Ni4Cu3Zn (space group I4/mmm), -1.6% biaxial strain in the (100) plane / MACE-MPA-0 (machine-learned potential) / atomic volume: 11.4 Å³/atom